Simulation summary

With VASP (HSE06 single points, Freysoldt), we obtain for defect complex of a threefold-coordinated vacancy with adjacent niobium and strontium impurities in HfO2 at Δμ(O) = −1 eV a thermal trap depth of the first electron of 2.42 eV, a first-electron relaxation energy of 1.12 eV, a U (correlation energy) of 0.651 eV and an E_bind of 2.28 eV.